Computed values

At the TM level, Hf2GeSb (space group R3m) shows a density of states within about 0.4 eV of the Fermi energy of 0.505 states/eV per atom.
According to optB88-vdW, Ag incorporated on the W sublattice (Ag(W)) in alpha-WP2 (6.25% Ag substitution) has a density of states within about 0.4 eV of the Fermi energy of 0.356 states/eV per atom.
At the r²SCAN+SOC level, a neutral vacant Se site (Va(Se)) (site 3 of 4) in InBi4Se7 (space group P-3m1) (periodic cell with 36 atoms) shows a density of states within about 0.4 eV of the Fermi energy of 0.341 states/eV per atom.
At the HISS level, a neutral Si antisite on the Ga site (Si(Ga)) in SrCaGaSi (space group Amm2) (periodic cell with 28 atoms) shows a density of states within about 0.4 eV of the Fermi energy of 0.240 states/eV per atom.
At the PBEsol level, MgRuIrSn (space group F-43m) shows a density of states within about 0.4 eV of the Fermi energy of 0.487 states/eV per atom.
At the N12 level, MgTi2Ir2Co2Al (space group P-4m2) shows a density of states within about 0.4 eV of the Fermi energy of 0.461 states/eV per atom, a spin polarization near EF of 42.87 % and a largest local magnetic moment (spin contribution) of 0.591 μB.
According to PBEsol, As substituting for Si (next to 1 Ge, 4 Si and 5 W) in W3GeSi5 (space group Fmm2) (1 in 15) has a density of states within about 0.4 eV of the Fermi energy of 0.182 states/eV per atom.
At the HSEsol level, a neutral Ga vacancy in Ca4CuGa (space group I422) (24-atom cell) shows a density of states within about 0.4 eV of the Fermi energy of 0.675 states/eV per atom.
At the PBEsol level, a neutral Nb-on-Cr antisite in Ba3NbCr2O9 (space group P-3m1) (30-atom cell) shows a density of states within about 0.4 eV of the Fermi energy of 0.117 states/eV per atom, a spin polarization near EF of -19.50 %, a total magnetic moment per cell of 2.999 μB and a largest local magnetic moment (spin contribution) of 2.261 μB.
According to SG4, Ge incorporated on the Si sublattice (Ge(Si)) in A15 Nb3Si (space group Pm-3n) (1 out of 8) has a density of states within about 0.4 eV of the Fermi energy of 1.083 states/eV per atom.
According to r²SCAN+rVV10, Cr substituting for Co in Ta2Co (space group I4/mcm) (1 in 8) has a density of states within about 0.4 eV of the Fermi energy of 0.948 states/eV per atom.
At the HISS level, ordered MoP1.5As0.5 (space group Cm) shows a density of states within about 0.4 eV of the Fermi energy of 0.119 states/eV per atom.
According to v2-sregTM, Ni incorporated on the Ge sublattice (Ni(Ge)) in A15 Mo3Ge (12.5% Ni substitution) has a density of states within about 0.4 eV of the Fermi energy of 0.513 states/eV per atom.
At the r2SCAN level, a neutral interstitial H atom (H(i)) in Mg14NbCu (space group P-6m2) (periodic cell with 48 atoms) shows a density of states within about 0.4 eV of the Fermi energy of 0.432 states/eV per atom.
At the LDA level, a neutral vanadium antisite on the Ge site in V6Ge2P (space group P31m) (periodic cell with 27 atoms) shows a density of states within about 0.4 eV of the Fermi energy of 0.811 states/eV per atom.
At the r²SCAN+rVV10 level, a neutral vacant Ni site (Va(Ni)) (site 2 of 3) in Ni3Cu (space group I4/mmm) (periodic cell with 32 atoms) shows a density of states within about 0.4 eV of the Fermi energy of 1.060 states/eV per atom, a spin polarization near EF of -68.11 %, a total magnetic moment per cell of 13.96 μB and a largest local magnetic moment (spin contribution) of 0.750 μB.
According to optB86b-vdW, Ca3Mg2NbO6 (space group C2) has a density of states within about 0.4 eV of the Fermi energy of 0.448 states/eV per atom.
At the PBEsol level, HfTa3Ge2 (space group Fmm2) shows a density of states within about 0.4 eV of the Fermi energy of 0.568 states/eV per atom.
At the PBEsol level, Mn incorporated on the Ru sublattice (Mn(Ru)) in VRu2Ga (space group Fm-3m) (1 out of 16) shows a density of states within about 0.4 eV of the Fermi energy of 0.386 states/eV per atom.
At the HSEsol level, Se substituting for Te (site 3 of 3) in Hf4S5Te3 (space group Pm) (1 in 6) (remark: doubtful) shows a density of states within about 0.4 eV of the Fermi energy of 0.079 states/eV per atom.
At the LDA level, Si incorporated on the Ti sublattice (Si(Ti)) (12-fold site) in Ti5Se4 (space group I4/m) (1 out of 15) shows a density of states within about 0.4 eV of the Fermi energy of 0.736 states/eV per atom.
According to vdW-DF2, Ti12Zn11CoN4 (space group R-3m) has a density of states within about 0.4 eV of the Fermi energy of 0.754 states/eV per atom.
According to PBEsol, a neutral In antisite on the Pd site (In(Pd)) in ordered TiPdAuIn0.5Al0.5 (space group P-4m2) (periodic cell with 32 atoms) has a density of states within about 0.4 eV of the Fermi energy of 0.588 states/eV per atom.
According to r2SCAN, Mo incorporated on the Ti sublattice (Mo(Ti)) in Ti3AuH3 (space group Pm-3n) (1 out of 12) has a density of states within about 0.4 eV of the Fermi energy of 0.517 states/eV per atom.
At the BEEF-vdW level, a neutral interstitial H atom (H(i)) in Ba2SnBi2 (space group P4/mbm) (periodic cell with 30 atoms) shows a density of states within about 0.4 eV of the Fermi energy of 0.467 states/eV per atom.
According to HSE06, Ta2Ru3Pd3 (space group Pmmm) has a density of states within about 0.4 eV of the Fermi energy of 0.454 states/eV per atom.
At the r2SCAN level, Cu incorporated on the Ag sublattice (Cu(Ag)) (next to 6 Ag and 6 Pt) in Pt2Ag3 (space group R-3m) (1 out of 21) shows a density of states within about 0.4 eV of the Fermi energy of 0.377 states/eV per atom.
At the HISS level, Zr incorporated on the Nb sublattice (Zr(Nb)) in Nb2V3Rh (space group P63/mmc) (1 out of 12) shows a density of states within about 0.4 eV of the Fermi energy of 0.636 states/eV per atom.
At the PBEsol level, Ti incorporated on the Hf sublattice (Ti(Hf)) (next to 1 Hf, 12 Mn and 3 Nb) in Hf3NbMn8 (space group P3m1) (1 out of 9) shows a density of states within about 0.4 eV of the Fermi energy of 1.335 states/eV per atom, a spin polarization near EF of 5.39 % and a largest local magnetic moment (spin contribution) of 0.526 μB.
At the PBEsol level, Au incorporated on the Rh sublattice (Au(Rh)) in WMoIrRh (space group Pmmm) (1 out of 8) shows a density of states within about 0.4 eV of the Fermi energy of 0.568 states/eV per atom.
At the HSE06 level, Bi incorporated on the Nb sublattice (Bi(Nb)) in rock-salt NbC (space group Fm-3m) (1 out of 16) shows a density of states within about 0.4 eV of the Fermi energy of 0.261 states/eV per atom.
According to HSE06, a neutral Sr interstitial in Ba2SrPd9 (space group C2/m) (36-atom cell) has a density of states within about 0.4 eV of the Fermi energy of 0.376 states/eV per atom.